At the DFT-HSE06 level, wolframite WNiO4 (remark: not the ground state) shows a magnetic moment of 0.3 μ_B/atom.
At the DFT-HSE06 level, AlZn2V (P4/mmm) shows a calculated band-gap energy of 0.0 eV.
At the DFT-r2SCAN level, Hf3TeSe2H3I3 (Cm) shows a directionally averaged hole effective mass (harmonic mean) of 0.696 mₑ.
At the DFT-PBEsol level, ordered ZnS0.25Se0.75 (P-43m) (at 6 GPa) shows a volume of 20 Å^3/atom.
According to PBEsol+D3, Mg3CdO4 (Pmmm) (-0.75% uniaxial strain along [100]) has a strain energy of 0.492 meV/atom and a tension-positive uniaxial stress of -2.060 GPa.
At the DFT-PBEsol level, chalcopyrite SnCdP2 (I-42d) (+6.75% shear strain between [001] and [100]) shows a strain energy of 14.61 meV/atom and a τ_shear of 2.769 GPa.
At the SevenNet-l3i5 (machine-learned potential) level, AlGaAgNi (F-43m) shows a frequency of the lowest Γ-point optical mode (negative values denote imaginary frequencies) of 103.5 cm^-1.
According to DFT-PBEsol, SnGe3RuP4 (P1) (remark: doubtful) has a mean electronic dielectric constant ε_∞ of 19.07 and a long-wavelength refractive index n_∞ averaged over polarisation directions of 4.367.
At the PET-OMAD-S (machine-learned potential) level, MgSnPAs (I212121) shows a volume of 26 Å^3/atom.
According to PET-OMat-S (machine-learned potential), RhLa2Te (R-3m) has a volume of 30 Å^3/atom.
According to SevenNet-0 (machine-learned potential), AuCa2O2Br (R-3m) has a frequency of the lowest Γ-point optical mode (negative values denote imaginary frequencies) of 62.84 cm^-1.
At the SevenNet-0 (machine-learned potential) level, BiCu2In (Pmmn) (remark: without LO-TO splitting) shows a maximum zone-center phonon frequency (no LO-TO splitting) of 202 cm^-1.
At the MACE-MPA-0 (machine-learned potential) level, Al4N3P (P3m1) (at 6 GPa) shows a frequency of the lowest Γ-point optical mode (negative values denote imaginary frequencies) of 96.94 cm^-1.
At the DFT-r2SCAN level, Al3PAs2 (P3m1) (at 3 GPa) shows a frequency of the lowest Γ-point optical mode (negative values denote imaginary frequencies) of 70.56 cm^-1, an orientation-averaged phonon thermal conductivity at room temperature of 64.63 W/m·K, a κ_L (⊥ c, 300 K) of 71.20 W/m·K, a κ_L,c(300 K) of 51.47 W/m·K and an orientation-averaged phonon thermal conductivity at room temperature for isotopically pure material of 64.63 W/m·K.
In the lab, unstrained CoSi2 (Fm-3m) shows a resistivity of 15 μΩ cm (single crystal, 298 K, high residual resistivity from defects). In the lab, unstrained CoSi2 (fluorite, Fm-3m) shows a resistivity of 15 μΩ cm (298 K, approximate). According to DFT-PBEsol, fluorite-type CoSi2 (-1% uniaxial strain along [111]) has a phonon-limited basal-plane resistivity at room temperature of 9.037 μΩ cm, a ρ_c (phonon-limited, 300 K) of 8.954 μΩ cm, a λ_e-ph of 0.379 and an average distance an electron travels between collisions at room temperature of 10.90 nm.
At the SevenNet-0+D3(BJ) (machine-learned potential) level, ZrTeHBr (R3m) shows a compression modulus of 34 GPa.